Simulation summary

DFT-HSE06 gives the Σ15 (5-12)[11-2] symmetric tilt grain boundary in diamond-cubic Si (remark: from thin grains and few k-points, so it can be tenths of an eV off; may depend on the cell's size) a computed band gap E$_{g}$ of 1.39 eV, a position of the highest occupied level relative to the bulk valence band edge of -0.09 eV and an energy of the lowest empty state relative to the bulk conduction-band edge of 0.17 eV. DFT-r2SCAN gives cleavage through a sheet of interstitial He in the (10-10) plane of AlN (aluminum nitride) in P6$_{3}$mc (hexagonal wurtzite, helium sheet concentration 1.62 atoms per nm² or 1 for every 4 primitive 2D cells, uncharged cell, split between atomic planes spaced 1.79 Å, each surface exposing both Al and N) (remark: on a k-mesh that may miss the band edges) a computed bandgap after rigid cleavage with the two halves far apart of 1.70 eV.